β-Ga<sub>2</sub>O<sub>3</sub> (010) surface without adsorbates, Cl atom (in BCl2; bonded to B) of reacted BCl3 (split into BCl2 (on Ga and O) and Cl (on Ga)), surface coverage 0.73 nm⁻² | PBEsol ΔSCF on r²SCAN+rVV10 geometries (remark: not checked against measurements; the surface is metastable, as it has a lower form; other products may be lower) | Cl 2p3/2 core-level shift (CLS) from the line of Cl bound to B in gas-phase BCl<sub>3</sub>: -1.60 eV
clean Pt(111), Cl atom (in Cl3Ti; bonded to Ti, and to Pt of the surface; one of 2 alike) of the adsorbed product of the step TiCl4 → TiCl3* + Cl*, surface coverage 0.94 nm⁻² | PBEsol ΔSCF on r²SCAN+rVV10 geometries (remark: not checked against measurements; the program warned about the relaxation's electronic state; the product may have lower forms) | ΔBE(Cl 2p3/2) vs. Cl bonded to Ti in TiCl<sub>4</sub>(g) (adsorbate-free surface work function Φ added): -1.96 eV
bare wurtzite ZnO(10-10), Cl atom (in Cl2Ti; bonded to Ti, and to 2 Zn of the surface) of the adsorbed product of the step TiCl3* → TiCl2* + Cl* (earlier: TiCl4 dissociates at its bond to Cl), coverage 0.75 per nm² | HSE06 ΔSCF on r²SCAN+rVV10 geometries (remark: not checked against measurements; the product may have lower forms) | Cl 2p3/2 core-level shift (CLS) from the line of Cl bound to Ti in gas-phase TiCl<sub>4</sub>: -1.40 eV
bare Cu(111), Cl atom (bonded to C; one of 2 alike) of intact adsorbed CCl4, coverage 1.14 per nm² | PBEsol ΔSCF on r²SCAN+rVV10 geometries (remark: not checked against measurements; at best metastable, as a reacted form is lower; a charge-transfer final state, so the main line may lie higher) | ΔBE(Cl 2p3/2) vs. Cl bonded to C in CCl<sub>4</sub>(g) (adsorbate-free surface work function Φ added): -1.90 eV
Si<sub>3</sub>N<sub>4</sub>(0001) (β phase, OH: 6.0 nm⁻², NH: 6.0 nm⁻²), Cl atom (bonded to B; one of 2 alike) of intact adsorbed BCl3, surface coverage 0.67 nm⁻² | HSE06 ΔSCF on r²SCAN+rVV10 geometries (remark: not checked against measurements; the surface is metastable, as it has a lower form; a bond of the surface opens) | Cl 2p3/2 core-level shift (CLS) from the line of Cl bound to B in gas-phase BCl<sub>3</sub>: -2.77 eV
Ru(0001) surface with a 1/4 ML p(2×2) oxygen adlayer in hcp hollow sites, Cl atom (bonded to Ge; one of 3 alike) of intact adsorbed GeCl4, surface coverage 0.99 nm⁻² | PBEsol ΔSCF on r²SCAN+rVV10 geometries (remark: not checked against measurements; at best metastable, as a reacted form is lower) | ΔBE(Cl 2p3/2) vs. Cl bonded to Ge in GeCl<sub>4</sub>(g) (adsorbate-free surface work function Φ added): -2.06 eV
clean Si-Co-Si trilayer-terminated CoSi<sub>2</sub>(111), Cl atom (bonded to Al, and to Si of the surface; one of 2 alike) of intact adsorbed AlMeCl2, surface coverage 0.91 nm⁻² | PBEsol ΔSCF on r²SCAN+rVV10 geometries (remark: not checked against measurements; at best metastable, as a reacted form is lower) | core-level Cl 2p3/2 binding-energy shift (relative to Cl bonded to Al in gaseous AlMeCl2, after adding the adsorbate-free surface's work function): -1.66 eV
clean Al(111), Cl atom (bonded to Al of the surface; one of 2 alike) of reacted Cl2 (split into 2 × Cl (on Al)), surface coverage 0.91 nm⁻² | r²SCAN ΔSCF on r²SCAN+rVV10 geometries (remark: not checked against measurements; other products may be lower) | Cl 2p3/2 XPS BE shift (ref. Cl bonded to Cl in Cl<sub>2</sub> gas, adsorbate-free surface WF added): -5.81 eV | initial-state contribution to the Cl 2p3/2 core-level shift relative to Cl bonded to Cl in gas-phase Cl<sub>2</sub> (work function of the adsorbate-free surface added): -2.78 eV | screening contribution to the Cl 2p3/2 binding energy shift vs. Cl bonded to Cl in gaseous Cl<sub>2</sub> (adsorbate-free surface work function added): -3.03 eV
amorphous InGaZnO<sub>4</sub> surface at a coverage of 6.9 OH per nm², Cl atom (in Cl2Zr; bonded to Zr) of the adsorbed product of the step O-H* + O-ZrCl3* → (O)2ZrCl2* + HCl (earlier: ZrCl4 binds at O-H and loses Cl as HCl), surface coverage 0.86 nm⁻² | PBEsol ΔSCF on r²SCAN+rVV10 geometries (remark: not checked against measurements; one small patch, and a learned potential made the glass; the surface is metastable, as it has a lower form; the product may have lower forms) | Cl 2p3/2 core-level shift (CLS) from the line of Cl bound to Zr in gas-phase ZrCl<sub>4</sub>: -3.32 eV
bare (10-10) face of GaN, Cl atom (bonded to Ga of the surface) of reacted HCl (split into Cl (on Ga) and H (on N)), surface coverage 1.01 nm⁻² | HSE06 ΔSCF on r²SCAN+rVV10 geometries (remark: not checked against measurements; other products may be lower) | Cl 2p3/2 core-level shift (CLS) from the line of Cl bound to H in gas-phase HCl: -4.08 eV
bare (101) surface of anatase TiO<sub>2</sub>, Cl atom (bonded to Mo; one of 2 alike) of intact adsorbed MoOCl4, surface coverage 0.86 nm⁻² | HSE06 ΔSCF on r²SCAN+rVV10 geometries (remark: not checked against measurements; partly dissociated, with a bond stretched by over 18%; at best metastable, as a reacted form is lower; less sure, as electrons probably drifted into a level that the hole pulls down) | Cl 2p3/2 core-level shift (CLS) from the line of Cl bound to Mo in gas-phase MoOCl<sub>4</sub>: -1.73 eV
pristine p(2×2)-reconstructed Ge(100) with buckled dimers, Cl atom (in Cl3Ti; bonded to Ti, and to Ge of the surface) of the adsorbed product of the step TiCl4 → TiCl3* + Cl*, surface coverage 0.78 nm⁻² | HSE06 ΔSCF on r²SCAN+rVV10 geometries (remark: not checked against measurements; the product may have lower forms) | Cl 2p3/2 core-level shift (CLS) from the line of Cl bound to Ti in gas-phase TiCl<sub>4</sub>: -2.07 eV